{"compound": "delta′-NbN", "space_group": "P63/mmc", "system": "-1% uniaxial strain along [0001]", "method": "r²SCAN", "density of states within about 0.2 eV of the Fermi energy [states/eV per atom]": 0.186, "average electron speed at the Fermi level [10⁵ m/s]": 4.576, "E(ε) − E(0) [meV/atom]": 2.073, "uniaxial stress σ (positive in tension) [GPa]": -5.843}
{"compound": "NaRhO2", "space_group": "No. 166", "method": "WC", "average electron speed at the Fermi level [10⁵ m/s]": 1.519}